Computed values

With DFT (r2SCAN), we obtain for an O atom (bonded to 1 In and 2 Ga; 2.46 Å from the defect) at an O vacancy holding one H (charge +1; as H on metal; the missing O was bonded to 3 In and 1 Ga; nearest metals In at 2.2 Å, Ga at 2.3 Å, In at 2.3 Å, In at 2.7 Å and Ga at 3.6 Å) in a-InGaZnO$_4$ (remark: not checked against measurements; a learned potential made the glass; without the cell's charged background, about 0.2 eV higher per unit of positive charge; with the core hole its sign may differ) an initial-state chemical shift of the O 1s binding energy from its mean in the defect-free film of -0.13 eV and an initial-state O 1s core-level shift (CLS) from the same atom's binding energy in the pristine structure of 0.11 eV.